First-principles data

| Formula | Symmetry | Case | Theory | Remark | Result |
|---|---|---|---|---|---|
| hexagonal lutetium monosulfide | #194 | - | DFT (PBEsol) | doubtful | total energy with respect to the NaCl-type structure 104.9 meV/atom |
| C | R-3m | started as R-3m (form 1) | AIREBO (force field) | doubtful: it includes the strain energy of another functional's geometry | relative energy vs. the P63/mmc polymorph 0.85 meV/atom |
| orthorhombic Ag₂NiPd | #47 | +0.8% isotropic strain within the (010) plane | DFT (PBE) | - | magnetic moment per atom 0.12 μB per atom |
| monoclinic Sn₆In₂AgAu | #5 | with the lattice vectors of AuCuIn₂Sn₆ | DFT (PBEsol) | - | average nearest-neighbor distance 2.818 Å; ⟨d_NN⟩ (Ag site, 8-fold coordination) 2.834 Å |